Computed values

Cu3In2 (P-3m1), neutral In vacancy, 45-atom cell; HSE06 (remark: doubtful); density of states within about 0.4 eV of the Fermi energy 0.190 states/eV per atom
GaIn<sub>3</sub>Se<sub>4</sub> (Pmm2, No. 25), Hg<sub>Ga</sub>, sublattice concentration 1/4; B3LYP; computed largest E<sub>g</sub> near the Fermi energy 0.726 eV; computed HOMO-LUMO gap 0.000 eV
Au<sub>2</sub>Ni<sub>3</sub>Sn<sub>2</sub> (R-3m, No. 166), Au<sub>i</sub><sup>0</sup>, 28 atoms/cell; HSE03; density of states within about 0.4 eV of the Fermi energy 0.337 states/eV per atom
CoI<sub>3</sub> (C2/m, No. 12), 2D slab, 3 monolayers; rVV10; electron affinity 4.9 eV
Ca<sub>3</sub>Pt<sub>7</sub>Zn<sub>2</sub> (C2/m, No. 12), V<sub>Zn</sub><sup>0</sup>, 36-atom supercell, referenced to the pure elements; PBEsol; defect formation enthalpy ΔH<sub>f</sub> 1.6 eV
Ti2Rh (I4/mmm), (110) surface, 4.3 Å film; r2SCAN+D3(BJ)-ATM; surface energy γ 2.5 J/m^2
Cs3PtH5 (P4/mbm), Ag substituting for Pt, 1 in 4; SevenNet-0+D3(BJ) (machine-learned potential); ΔE<sub>sub</sub> 2.2 eV
Ru<sub>6</sub>Si<sub>5</sub>Ti (Cmmm, No. 65); PBEsol; lowest ω<sub>opt</sub>(Γ) (< 0 if imaginary) 86.67 cm-1
GeHgSr<sub>2</sub> (110) (Fm-3m, No. 225), 5.5 Å thick; AM05; electron affinity 1.6 eV
CdI2-type silicon disulfide (P-3m1, No. 164), Nb<sub>Si</sub>, 6.25% Nb-doped; rVV10 (remark: doubtful); net spin magnetic moment per cell 0.363 Bohr magnetons; largest local magnetic moment (spin contribution) 0.145 Bohr magnetons
CoPt<sub>3</sub> (P-6m2, No. 187), Fe<sub>Co</sub>, sublattice concentration 1/9; PBEsol+DMFT; long-time d-shell moment in the paramagnet (maximum over sites) 2.915 Bohr magnetons; max. d-shell μ<sub>inst</sub> 3.060 Bohr magnetons
MoN<sub>8</sub>W<sub>7</sub> (P2, No. 3), V<sub>W</sub><sup>0</sup> (site 3 of 4), 32-atom supercell, referenced to the pure elements; r2SCAN; defect formation enthalpy ΔH<sub>f</sub> -2.7 eV
NbRhCo2 (P4/mmm), Cu substituting for Rh, 1 in 8; MS1 (remark: doubtful: it includes the strain energy of another functional's geometry); ΔE<sub>sub</sub> 1.1 eV
AuNb<sub>8</sub> (100) (I4/mmm, No. 139), 14.5 Å thick; HSE06 (remark: doubtful: it includes the strain energy of another functional's geometry); surface energy γ 3.0 J/m^2
Bi<sub>2</sub>Ca<sub>3</sub>O<sub>2</sub>Sr<sub>2</sub> (P-4m2, No. 115); r2SCAN50; computed E<sub>gap</sub> 3.5 eV
ZrTiCoPd (P4mm), (110) surface, 6.3 Å film; r2SCAN; density of states within about 0.2 eV of the Fermi energy 0.940 states/eV per atom